Simulation summary

At the RPBE on rescaled rev-vdW-DF2 geometries level, a single Ni_Si defect in the first atomic layer of TiSi(210) (Si/Ti termination) (in the b < c < a setting) (remark: the same calculation in rev-vdW-DF2 missed its lab check on pure metals) shows a substitution energy (Ni taken from ferromagnetic solid Ni, Si returned to solid Si) of 1.65 eV and a segregation energy (from the like site 5.0 Å deep, negative if this site is favored) of 0.87 eV.